- underdense amorphous InGaZnO₄ of density 5.24 g/cm³, Ga atom (with a share of the trapped electrons; neighbours O at 1.88, 1.90 and 1.96 Å; nearest metal Zn at 2.51 Å; 1.62 Å from the defect) at an O vacancy (charge 0; the missing O was bonded to 2 In, 1 Ga and 1 Zn; nearest metals Ga at 1.6 Å, Zn at 1.7 Å, In at 2.5 Å, In at 3.2 Å and Ga at 3.8 Å): r2SCAN (remark: a learned potential made the glass) defect-induced increase in the s-electron population of the atom's sphere 0.09